bare Mo(110) versus amorphous Si3N4 with 4.3 NH2 and 4.3 NH per nm², initial uptake of Mo(CO)6 after the inhibitor butanoic acid (100 Pa; a layer with a one-molecule gap in each cell wherever it stays), precursor at 10 Pa
functional: transition-state theory on optB88-vdW//r2SCAN+rVV10 (no better than guessing on published processes)
remark: r2SCAN+rVV10 missed its lab check on sticking probabilities; first steps on ideal surfaces, not a film's selectivity; one patch of a glass that a learned potential made; the limits are for a further step that takes 1 s or no time; the slab has a lower form; this approach missed its lab check on selectivity; uptake on Mo(110) is rough
lower limit of log_10[R_uptake(Mo(110))/R_uptake(Si3N4)] at 150 °C: 5.6
upper limit of the common logarithm of the uptake rate on Mo(110) divided by that on Si3N4, 150 °C: 10.6